Sr4OF6 (P42/nmc) / r2SCAN / total magnetic moment per atom: 0.00 μB per atom
Ni4Pr3Si4 (Immm) / r2SCAN (remark: 4f moments left out) / total magnetic moment per atom: 0.00 μB per atom
CuMg2AlSe4 (Pmn21) / r2SCAN+rVV10 / total magnetic moment per atom: 0.00 μB per atom
stannite-type InZn2CuSe4 / HSE06 / total magnetic moment per atom: 0.00 μB per atom